Compound	System	Method	Boron-11 quadrupole coupling constant (QCC) [MHz]	η	Integrated spin magnetization in the atom's Voronoi volume [electrons]	p-orbital spin population in the atom's PAW sphere [electrons]
h-BN	complex of a substitutional O impurity at the N site and antisite N on the B sublattice, at the measured lattice, charge 0, spin 1/2, about Cs symmetry, nucleus: B with 1 O at 1.37 Å and 2 N at 1.43 to 1.45 Å, 2.9 Å from the atom with the most spin, mean of 2 alike	DFT-HSE06	3.68	0.23	0.002	0.002